DFT results

formula & system & theory & remark & mass-weighted displacement ΔQ between the charge states (0/-1) [amu^½ Å] \\
\hline
silicon dangling bond with two Si neighbors and one O neighbor, near the interface between Si(001) and Al$_2$O$_3$ & depth 0.6 Å in the Si, lower (001) face against Al$_2$O$_3$, interface 2 & hybrid DFT (HSE06) & one site in one model; this method failed its lab check; includes rebonding & 8.2 \\